DFT results

Crystal & Symmetry & System & Method & Na–Se nearest-neighbour bond length for charge 0 [Å] & Δr(Na) from the lattice site, q = 0 [Å] \\
\hline
MgZn7Se8 & F-43m & Na on Zn's site, an ordered alloy, on the 24g site with 4 Se neighbours at a mean 2.46 Å & r²SCAN & 2.63 & 0.11 \\